Computed values

At the r2SCAN level, La2Co2Al (space group C2/c) shows a mean Bader charge on lanthanum atoms of 1.12 e, a mean Bader charge on cobalt atoms of -1.19 e and a mean Bader charge on aluminum atoms of 0.14 e. According to r2SCAN, EuTl2 (space group P63/mmc) has a bulk elastic modulus of 37 GPa. According to r2SCAN, YPt2GaSi (space group P4/nmm) has a ρ × λ (worst axis) of 30.1 ×10⁻¹⁶ Ω m². According to r2SCAN, Mg4In5Al (space group P4/m) has an abs. cross section per particle volume (small sphere in water, 400–700 nm) of 4.6 μm²/μm³ and an abs. cross section per particle volume (small sphere in water, 700–1350 nm) of 1.6 μm²/μm³. According to r2SCAN, Zr2Ir2In (space group P4/mbm) has a NN Zr–Ir separation of 2.73 angstrom and a NN Ir–In separation of 3.01 angstrom. According to r2SCAN, Pd4Pt3P2 (space group P-1) has a volume of 15.5 A^3/atom. According to r2SCAN shifted to the HSE06 gap, Ag2ScF5 (space group Pnma) has a real part of the refractive index for E ∥ a at 589 nm of 1.70, a refractive index nb at 589 nm of 1.70 and a n (E ∥ c, λ = 589 nm) of 1.71. According to r2SCAN, Ga8O5(BO4)(BO3)3 (space group Cm) has a number of electrons in occupied 2p states per O atom of 4.9 and a mean energy of the filled oxygen 2p states measured from the valence band edge of -3.46 eV. According to r2SCAN+U, La2Cu2O5 (space group C2/m) has a mean Bader charge on lanthanum atoms of 2.14 e, a mean Bader charge on copper atoms of 1.04 e and a mean Bader charge on oxygen atoms of -1.27 e. At the r2SCAN level, Rb5Zr2F13 (space group C2/m) shows a number of electrons in occupied 4p states per Rb atom of 6.0, a mean energy of the filled rubidium 4p states measured from the valence band edge of -6.79 eV, a number of electrons in occupied 4d states per Zr atom of 1.5, a mean energy of the filled zirconium 4d states measured from the valence band edge of -2.38 eV, a number of electrons in occupied 2p states per F atom of 5.7 and a mean energy of the filled fluorine 2p states measured from the valence band edge of -1.25 eV. According to r2SCAN, Y5Co (space group C2/m) has a modulus of rigidity of 27.8 GPa, a Young's modulus of 68.6 GPa, a Poisson's ratio ν of 0.24, a ρ_calc of 4.83 g cm⁻³, a hydrostatic bulk modulus of 42.5 GPa and a Ranganathan–Ostoja-Starzewski anisotropy index of 0.46. According to r2SCAN shifted to the HSE06 gap, La2MoN4 (space group P21/c) has a n∞ of 2.72, an ε_inf of 7.39, a refractive index n (λ = 589 nm) of 2.92, a long-wavelength birefringence of 0.129, an optical birefringence at 589 nm of 0.176 and an Abbe number (νd) of 10. According to r2SCAN, Cu2CoSn3S8 (space group R-3m) has a mean Bader charge on copper atoms of 0.59 e, a mean Bader charge on cobalt atoms of 0.82 e, a mean Bader charge on tin atoms of 1.64 e and a mean Bader charge on sulfur atoms of -0.87 e. According to r2SCAN, PdAu2Ga6 (space group Immm) has a bulk elastic modulus of 84 GPa. At the r2SCAN level, Ti3MoZn2 (space group Cmmm) shows a ħω_p (intraband, unscreened) of 2.56 eV, a lowest principal unscreened plasma frequency of 2.20 eV, a lowest plasmon energy of 15.07 eV, a solar absorptance of an opaque sample of 43 %, a visible light transmittance of a 10 nm film of 18 % and a width of the hyperbolic region of 0.00 eV. According to r2SCAN, beta-BiB3O6 (space group P21/c) has an enthalpy of formation of -2.30 eV atom⁻¹. At the r2SCAN level, Ta5Ru (space group C2/m) shows an electronic density of states at the Fermi level N(EF) of 0.66 per eV per atom. At the r2SCAN level, Ca3AuSn3Ge2 (space group P-62m) shows a Fermi-level density of states g(EF) in the presence of SOC of 0.38 per eV per atom. According to r2SCAN+rVV10, CsRbPbBr4 (space group I4mm) has a NN Pb–Br separation of 2.92 angstrom, a NN Rb–Br separation of 3.36 angstrom and a NN Cs–Br separation of 3.46 angstrom. According to r2SCAN+U, Na2MnNpCl8 (space group P2/m) has an absolute value of the spin moment μS at the Mn site (SOC included) of 4.41 μB, an absolute value of the spin moment μS at the Np site (SOC included) of 2.74 μB and a total spin magnetization with SOC of 7.87 μB per formula unit. According to r2SCAN, La3NiZn3 (space group Imm2) has a ρ × λ (worst axis) of 33.5 ×10⁻¹⁶ Ω m². According to r2SCAN+rVV10, Rb3Tm2ScTe6 (space group C2/m) has a conduction-band density-of-states effective mass of 1.6 m_0, an electron effective density of states (Nc) at room temperature of 5.1e+19 per cm³, a gap to the next-higher conduction band of 0.17 eV, a hole eff. mass of 0.49 m_0, an effective hole mass for density of states calculations of 1.0 m_0 and a NV (300 K) of 2.5e+19 per cm³. At the r2SCAN+rVV10 level, Ba4PtN (space group C2/m) shows a mean Bader atomic volume of barium of 44.0 Å3, a mean Bader atomic volume of platinum of 41.5 Å3 and a mean Bader atomic volume of nitrogen of 21.2 Å3. According to r2SCAN+U+rVV10, (NH4)2MoCl6 (space group C2/m) has a volume of 14.0 A^3/atom.